{"compound": "AlH(N(CH3)2) adsorbed on Al-terminated γ-TiAl(110)", "method": "rev-vdW-DF2", "net Bader charge on the adsorbate [e]": -0.52, "work function change on adsorption (one adsorbate per 1.37 nm²) [eV]": -0.21, "highest harmonic wavenumber of the adsorbate [cm-1]": 2984}
{"compound": "acetic acid adsorbed on bare Ge(100), with buckled dimers (p(2×2))", "system": "molecularly adsorbed at 0.78 per nm²", "method": "r²SCAN+rVV10", "net Bader charge on the adsorbate [e]": -0.02, "vacuum level shift on adsorption [eV]": -0.81}
{"compound": "bare NiSi(010), in the setting Pnma, whose b is the shortest axis", "system": "C atom (bonded to H and 2 C, and to Ni of the surface) of intact adsorbed acetylacetone (enol), coverage 0.89 per nm²", "method": "RPBE ΔSCF on r²SCAN+rVV10 geometries", "remark": "not checked against measurements; the thin slab distorts; the surface is metastable, as it has a lower form", "core-level C 1s binding-energy shift (relative to C bonded to H and 2 C in gaseous Hacac, after adding the adsorbate-free surface's work function) [eV]": -0.83}
{"compound": "C1 Si1", "space_group": "P6₃mc", "system": "Holt-type inversion domain boundary on (101̄0), after in-plane rigid-body translation from the ideal structure, repeat period 30 Å", "method": "r2SCAN", "remark": "not checked against measurements", "computed band gap without the fault [eV]": 2.659}
{"compound": "beryllium- and silicon-codoped wurtzite GaN, with 25% and 25% of cation sites occupied, respectively", "system": "zero stress, one Ga₂₄Be₁₂Si₁₂N₄₈ special quasirandom structure (SQS), single-domain", "method": "r²SCAN+rVV10", "remark": "this method missed its lab check", "piezoelectric constant d33 [pm/V]": 1.6, "piezoelectric constant d31 [pm/V]": -0.8, "piezoelectric constant d15 [pm/V]": -1.3, "piezoelectric constant d33,f of a clamped film (along c) [pm/V]": 1.26}
{"compound": "zinc-blende GaAs", "space_group": "F-43m", "system": "N on As's site next to a vacancy of As, charge -1", "method": "r2SCAN", "Bader charge of As (one atom 4.4 Å from the defect's centre) [e]": -0.68, "Bader charge of As (one atom 4.5 Å from the defect's centre) [e]": -0.67, "Bader charge of As (one atom 4.9 Å from the defect's centre) [e]": -0.65, "Bader charge of As (mean over 2 atoms 5.1 Å from the defect's centre) [e]": -0.67, "Bader charge of As (one atom 5.3 Å from the defect's centre) [e]": -0.67, "Bader charge of As (one atom 5.9 Å from the defect's centre) [e]": -0.68}
{"compound": "dissociative attachment of a free electron to CBr₂I (gas phase, products CBr₂⁻ and I)", "method": "r²SCAN-D4//ωB97X-D3(BJ)", "remark": "not checked against measurements", "thermochemical threshold energy at 0 K [eV]": -0.24}
{"compound": "Cu₂O(100) with 5.6 bridging OH/nm² (model of native copper oxide)", "system": "reaction EtOH → OEt* + H* (by O-H scission; EtOH = ethanol), surface cell area 1.43 nm²", "method": "rev-vdW-DF2//r²SCAN+rVV10", "remark": "r2SCAN+rVV10 missed its lab check on barriers", "activation barrier (from the adsorbed state) [eV]": 0.70, "transition-state energy (relative to the separated reactants) [eV]": 0.03}